DFT results

When Cu2MgGeSSe3 (space group Cm) (external pressure of 2 GPa) is calculated with HSE06, the calculated bandgap energy is 1.6 eV.
We ran HSE06 on Y5Si2O12 (space group C2/m) and found that its calculated bandgap energy is 0.0 eV.
When Pb2ZrTiO6 (space group Cm) (-3% equibiaxial strain in (010)) is calculated with LDA, the calculated bandgap energy is 2.2 eV.
As measured, unstrained InGaO3 (β-Ga2O3 type, C2/m) has a band gap of 3.3 eV (approximate). When InGaO3 II (shear strain of +2.25% between the [0001] and [11-20] directions) is calculated with HSE12, the calculated bandgap energy is 3.8 eV.
When Al2AsSb (space group R3m) (+0.5% uniaxial strain along [11-20]) is calculated with CAM-B3LYP, the calculated bandgap energy is 3.8 eV.
When MoFe3Si2 (space group P4/mmm) (+0.8% strain applied along the [001] axis) is calculated with LDA, the calculated bandgap energy is 0.0 eV.
We ran r2SCAN on Cd5S2Se3 (space group R3m) (+1% equibiaxial strain in (0001)) and found that its calculated bandgap energy is 1.1 eV.
We ran HSE06 on Nb2TaMo4 (space group R3m) and found that its calculated bandgap energy is 0.0 eV.
We ran PBEsol on Na2TlSbSe4 (space group I-42m) and found that its calculated bandgap energy is 1.5 eV.
We ran HSE12s on PdZr2 (space group I4/mcm) and found that its calculated bandgap energy is 0.0 eV.
When LuScTe2BrCl (space group Pmm2) ((001) plane strained biaxially by +3%, remaining dimensions unchanged) is calculated with HSE06+D3, the calculated bandgap energy is 1.6 eV.
When MgCdAg2Sc2Te6 (space group P1) is calculated with HSE06, the calculated bandgap energy is 2.1 eV.